First-principles data

HfO$_2$ with an interfacial layer of SiO$_2$ on Si$_{0.75}$Ge$_{0.25}$(001) strained to match silicon, O atom (bonded to 1 Si at 1.59 Å and 1 Hf at 2.01 Å with an angle of 160°; 0.1 Å into the amorphous HfO2 from the SiO2/HfO2 interface nearest the channel's lower face) in a stack; HSE06 ΔSCF (remark: atoms' shifts narrowly missed their lab check; one small model of the interface; the alloy is an ordered stand-in; includes this model's interface dipole); O 1s XPS chemical shift referenced to the mean line in the interior of the amorphous SiO$_2$ above the channel -0.96 eV
stack of HfO$_2$ (monoclinic, (010) orientation) between TiN(001) electrodes with its oxygen content raised by 3.7 atoms/nm², O atom (bonded to 1 Ti at 1.82 Å and 1 Hf at 1.95 Å with an angle of 119°; 1.9 Å into the monoclinic HfO2(010) from the electrode's outer plane) in a stack; r2SCAN ΔSCF (remark: atoms' shifts narrowly missed their lab check; one small model of the interface; the shift's zero is unsure by a few tenths of an eV); O 1s CLS vs. mean BE in m-HfO$_2$(010) at 3–5.5 Å from the metal -0.90 eV
α-quartz SiO2 (P3221), Zn on Si's site, charge -2, atom: O with 1 Si at 1.56 Å and 1 Zn at 1.92 Å, 1.9 Å from the defect; r2SCAN ΔSCF (remark: such values missed their lab check); O 1s core-electron binding energy shift (ΔCEBE) relative to the pristine lattice -4.27 eV; initial-state O 1s binding-energy shift with respect to the pristine crystal -3.77 eV; final-state term of the O 1s CLS (referenced to the defect-free bulk) -0.50 eV
amorphous oxide of In and Ga in the atomic ratio 2:1, O atom (of a hydroxyl; neighbours Ga at 1.91 Å (which has 5 O), Ga at 2.08 Å (5 O), In at 2.52 Å (6 O); H at 0.978 Å; 0.98 Å from the defect) at interstitial H (charge +1; as a hydroxyl; nearest metals Ga at 2.4 Å, In at 2.4 Å, Ga at 2.6 Å, Ga at 2.6 Å and In at 2.8 Å); LAK ΔSCF on r2SCAN geometries (remark: a learned potential made the glass; includes a lasting rearrangement of the glass; without the cell's charged background, about 0.2 eV higher per unit of positive charge); ΔBE(O 1s) relative to the O mean in the defect-free film 1.94 eV
InGaZnO$_4$ with an amorphous structure, O atom (neighbours Ga at 1.85 Å (which has 4 O), In at 2.15 Å (6 O), In at 2.37 Å (4 O), In at 2.44 Å (4 O); 3.06 Å from the defect) at an O vacancy (charge 0; the missing O was bonded to 2 In and 1 Zn; nearest metals In at 1.7 Å, In at 2.0 Å, Zn at 2.6 Å, Ga at 3.4 Å and Ga at 3.7 Å); LAK ΔSCF on r2SCAN geometries (remark: not checked against measurements; a learned potential made the glass); ΔBE(O 1s) relative to the O mean in the defect-free film -0.69 eV
monoclinic HfO2(001) on amorphous SiO2, O atom (bonded to 1 Si at 1.64 Å and 2 Hf at 2.00 to 2.35 Å; 3.4 Å from the defect's centre; at the interface) at an O vacancy (charge 0; 0.2 Å into the monoclinic HfO2 from the interface) in a stack; r2SCAN ΔSCF on HSE06 geometries (remark: atoms' shifts narrowly missed their lab check; one small model of the interface); O 1s BE shift vs. the same atom without the defect 0.06 eV
orthorhombic-phase Hf$_{0.5}$Zr$_{0.5}$O$_2$ with TiN(111) top and bottom electrodes and 5.6 O atoms added per nm², O atom (bonded to 3 Ti at 2.19 to 2.21 Å and 2 Zr at 2.32 to 2.39 Å; 3.0 Å from the defect's centre; 1.4 Å outside the electrode's outer plane that the polarization points away from) at C on O's site (1.4 Å outside the electrode's outer plane that the polarization points away from) in a stack; r2SCAN ΔSCF (remark: atoms' shifts narrowly missed their lab check; one small model of the interface; the oxide has a head-to-head domain wall; the shift's zero is unsure by a few tenths of an eV); core-level O 1s binding-energy shift (relative to the mean line 3 to 5.5 Å from the metal in the orthorhombic Hf0.5Zr0.5O2 without the defect) -0.49 eV
hydroxylated m-HfO$_2$(-111) slab with 2.3 singly coordinated and 2.3 bridge-bonded OH groups per nm² of surface, O atom (bonded to C, and to Hf of the surface; O-C 1.18 Å, O-surface Hf 2.43 Å) of intact adsorbed CoCp(CO)2, coverage 0.76 per nm²; PBEsol ΔSCF on r2SCAN+rVV10 geometries (remark: not checked against measurements; a bond of the surface opens; less sure, as electrons probably drifted into a level that the hole pulls down); core-level O 1s binding-energy shift (relative to O bonded to C in gaseous CoCp(CO)2) -0.99 eV
amorphous oxide with a metal composition of In:Ga:Zn = 2:1:1, O atom (neighbours Ga at 1.87 Å (which has 4 O), Ga at 1.92 Å (4 O), In at 2.15 Å (6 O)), defect-free, quenched sample 7; HSE06 ΔSCF on r2SCAN geometries (remark: not checked against measurements; a learned potential made the glass); ΔBE(O 1s) relative to the O mean in the defect-free film 0.37 eV
Al$_2$O$_3$ on the As-terminated GaAs(001) surface, O atom (bonded to 3 Al at 1.75 to 1.89 Å; 6.0 Å into the amorphous Al2O3 from the interface) in a stack; r2SCAN ΔSCF on HSE06 geometries (remark: atoms' shifts narrowly missed their lab check; one small model of the interface); O 1s XPS peak shift towards higher binding energy from the average position inside the amorphous Al$_2$O$_3$ 0.59 eV
bare, unpassivated (001) surface of the C54 polymorph of TiSi$_2$, O atom (bonded to H and C, and to Ti of the surface) of intact adsorbed MeOH, coverage 0.64 per nm²; PBEsol ΔSCF on r2SCAN+rVV10 geometries (remark: not checked against measurements; the thin slab distorts; the surface is metastable, as it has a lower form); core-level O 1s binding-energy shift (relative to O bonded to H and C in gaseous MeOH, after adding the adsorbate-free surface's work function) -1.08 eV
Ru(0001), with a quarter layer of O in hcp hollows (2×2), O atom (bonded to H and C; donating an H bond to O) of intact adsorbed EtCOOH, coverage 0.99 per nm²; RPBE ΔSCF on r2SCAN+rVV10 geometries (remark: not checked against measurements); core-level O 1s binding-energy shift (relative to O bonded to H and C in gaseous EtCOOH, after adding the adsorbate-free surface's work function) -1.64 eV
clean TiN(100) surface, O atom (bonded to C and Hf, and to Ti of the surface; one of 4 alike) of intact adsorbed Hf(OMe)4, coverage 0.86 per nm²; PBEsol ΔSCF on r2SCAN+rVV10 geometries (remark: not checked against measurements; the hole is probably overscreened in this small cell); core-level O 1s binding-energy shift (relative to O bonded to C and Hf in gaseous Hf(OMe)4, after adding the adsorbate-free surface's work function) -1.61 eV
bare (110)-oriented molybdenum surface, O atom (in C4H10AlO; bonded to C and Al, and to 2 Mo of the surface) of reacted AlMe2(OiPr) (split into C4H10AlO (on Mo) and CH3 (on Mo)), coverage 0.89 per nm²; RPBE ΔSCF on r2SCAN+rVV10 geometries (remark: not checked against measurements; other products may be lower); core-level O 1s binding-energy shift (relative to O bonded to C and Al in gaseous AlMe2(OiPr), after adding the adsorbate-free surface's work function) -0.19 eV
hydroxylated wurtzite ZnO(0001), with 5.6 bridging OH per nm², O atom (in C2H6GaO; bonded to H and Ga, and to Zn of the surface) of the adsorbed product of the step O-GaEt2* + H2O → O-GaEt(OH)* + C2H6 (earlier: GaEt3 binds at O-H and loses Et as C2H6), coverage 0.92 per nm²; r2SCAN ΔSCF on r2SCAN+rVV10 geometries (remark: not checked against measurements; the slab has an unscreened polarization field; the product may have lower forms); shift in O 1s core ionisation energy relative to oxygen attached to 2 H in H$_2$O gas -4.91 eV; O 1s BE shift, initial-state part (reference: O bonded to 2 H in gas-phase H$_2$O) -1.54 eV; final-state contribution to the O 1s core-level shift relative to O bonded to 2 H in gas-phase H$_2$O -3.37 eV
bixbyite In$_2$O$_3$ (No. 206), tungsten at the indium position (W$_\text{In}$), charge +3, on the In site with 6 O at 2.13 to 2.23 Å, atom: O with 1 W at 1.88 Å and 3 In at 2.32 to 2.43 Å, 1.9 Å from the defect; PBEsol ΔSCF on r2SCAN geometries (remark: such values missed their lab check); O 1s core-electron binding energy shift (ΔCEBE) relative to the pristine lattice 1.84 eV